First-principles data

With LDA, we obtain for a neutral Zr self-interstitial in SrZrTeO6 (No. 149) (27-atom cell, from the pure elements) (remark: doubtful: it includes the strain energy of another functional's geometry) an E_f of -4.9 eV.